DFT results

| formula | symmetry | case | functional | remark | result |
|---|---|---|---|---|---|
| CuSe | Cmcm | (001) surface | RPBE | - | energy of hydrogen adsorption with the revised Perdew–Burke–Ernzerhof (RPBE) functional 0.00 eV; energy of chlorine adsorption with the revised Perdew–Burke–Ernzerhof (RPBE) functional 0.46 eV; difference in energy of adsorption (H minus Cl) at the GGA-RPBE level -0.46 eV |
| Nb3Te2 (001) | I4/mmm | - | RPBE | - | energy of hydrogen adsorption with the revised Perdew–Burke–Ernzerhof (RPBE) functional 0.33 eV |
| MgAgSb (100) | F-43m | - | RPBE | - | energy of hydrogen adsorption with the revised Perdew–Burke–Ernzerhof (RPBE) functional 0.169 eV; ΔE_CO* (RPBE) -0.26 eV; H adsorption energy minus CO adsorption energy (RPBE) 0.43 eV |
| WPt8 | I4/mmm | - | RPBE | - | energy of hydrogen adsorption with the revised Perdew–Burke–Ernzerhof (RPBE) functional -0.38 eV |
| Ta2NiP | P21/m | - | RPBE | −0.93 eV and −0.82 eV on other faces | energy of hydrogen adsorption with the revised Perdew–Burke–Ernzerhof (RPBE) functional -0.64 eV |
| TiTaMo (001) | I4mm | slab: large | RPBE | - | energy of hydrogen adsorption with the revised Perdew–Burke–Ernzerhof (RPBE) functional -0.594 eV |
| CrGeTe3 (0001) | R-3 | - | RPBE | - | energy of hydrogen adsorption with the revised Perdew–Burke–Ernzerhof (RPBE) functional 1.00 eV |
| LiPdTe (110) | F-43m | - | RPBE | - | energy of hydrogen adsorption with the revised Perdew–Burke–Ernzerhof (RPBE) functional 0.34 eV; energy of sulfur adsorption with the revised Perdew–Burke–Ernzerhof (RPBE) functional 0.22 eV; difference in energy of adsorption (H minus S) at the GGA-RPBE level 0.13 eV |
| Co3B | Pnma | (110) surface | RPBE | - | energy of hydrogen adsorption with the revised Perdew–Burke–Ernzerhof (RPBE) functional -0.52 eV; energy of sulfur adsorption with the revised Perdew–Burke–Ernzerhof (RPBE) functional -1.85 eV; difference in energy of adsorption (H minus S) at the GGA-RPBE level 1.34 eV |
| orthorhombic ZnSiN2 (100) | - | - | RPBE | - | energy of hydrogen adsorption with the revised Perdew–Burke–Ernzerhof (RPBE) functional -0.75 eV |
| IrCu (001) | P4/nmm | - | RPBE | - | energy of hydrogen adsorption with the revised Perdew–Burke–Ernzerhof (RPBE) functional 0.04 eV; ΔE_CO* (RPBE) -0.899 eV; H adsorption energy minus CO adsorption energy (RPBE) 0.94 eV |
| Ho2PtGa8 (113) | P4/mmm | - | RPBE | - | energy of hydrogen adsorption with the revised Perdew–Burke–Ernzerhof (RPBE) functional -0.13 eV; ΔE_NH2* (RPBE) -0.54 eV; H adsorption energy minus NH2 adsorption energy (RPBE) 0.42 eV |
| FeCo5Al4 (110) | P4/mmm | - | RPBE | - | energy of hydrogen adsorption with the revised Perdew–Burke–Ernzerhof (RPBE) functional -0.59 eV; ΔE_CH3* (RPBE) 0.67 eV; H adsorption energy minus CH3 adsorption energy (RPBE) -1.25 eV |
| BaRhAs2 | Cmcm | (010) surface | RPBE | - | energy of hydrogen adsorption with the revised Perdew–Burke–Ernzerhof (RPBE) functional -0.40 eV; ΔE_OH* (RPBE) -0.73 eV; H adsorption energy minus OH adsorption energy (RPBE) 0.33 eV |
| Y3Ir3Al | Cmcm | (010) surface | RPBE | - | energy of hydrogen adsorption with the revised Perdew–Burke–Ernzerhof (RPBE) functional -0.72 eV; ΔE_CO* (RPBE) -2.025 eV; H adsorption energy minus CO adsorption energy (RPBE) 1.31 eV |
| Hf3AlC | Cmcm | (010) surface | RPBE | - | energy of hydrogen adsorption with the revised Perdew–Burke–Ernzerhof (RPBE) functional -0.502 eV |